According to r²SCAN, BaMo6S8 [R-3] has a Mo magnetic moment of 0.17 Bohr magnetons.
According to r²SCAN, HfTi2Pd9 [P4/mmm] has a Ti magnetic moment of 0.11 Bohr magnetons.
According to r²SCAN, Mg2ZrIr [F-43m] has a Zr magnetic moment of 0.08 Bohr magnetons and an Ir magnetic moment of 0.04 Bohr magnetons.
According to r2SCAN+rVV10, Tl2PuO2Cl4 [C2/m] has a Pu magnetic moment of 1.62 Bohr magnetons and an O magnetic moment of -0.10 Bohr magnetons.
According to r²SCAN, V6GaP [Pm-3] has a V magnetic moment of 0.12 Bohr magnetons.
According to r²SCAN, VNi6Ir [Amm2] has a V magnetic moment of -0.48 Bohr magnetons and an Ir magnetic moment of 0.32 Bohr magnetons.
At the r²SCAN level, La2ScGa2 [C2/m] shows a Sc magnetic moment of -0.05 Bohr magnetons.
At the r²SCAN level, Hf2Co17 [R-3m] shows a Hf magnetic moment of -0.40 Bohr magnetons.
According to r²SCAN, anti-ThCr2Si2-type Ce2BiO2 has a Ce magnetic moment of 0.79 Bohr magnetons.
According to r²SCAN, La4Y3Mg [P4/mmm] has a Mg magnetic moment of -0.07 Bohr magnetons.
According to r²SCAN, americium(III) oxybromide [P4/nmm] has an Am magnetic moment of 5.43 Bohr magnetons and an O magnetic moment of -0.07 Bohr magnetons.
At the r²SCAN level, CsKTcO4 [P21/m] shows a Tc magnetic moment of 0.41 Bohr magnetons.
At the r2SCAN+U level, Rb2FePu3O12 [C2/m] shows a Fe magnetic moment of 3.90 Bohr magnetons.
At the r²SCAN level, FeRhS4 [P21/c] shows a Fe magnetic moment of 0.50 Bohr magnetons and a Rh magnetic moment of 0.28 Bohr magnetons.
At the r2SCAN+rVV10 level, K4MnS4 [P42/nmc] shows a Mn magnetic moment of 2.74 Bohr magnetons and a S magnetic moment of -0.03 Bohr magnetons.
At the r²SCAN level, TiFeGe [Pnma] shows a Ti magnetic moment of -0.27 Bohr magnetons and a Fe magnetic moment of 2.49 Bohr magnetons.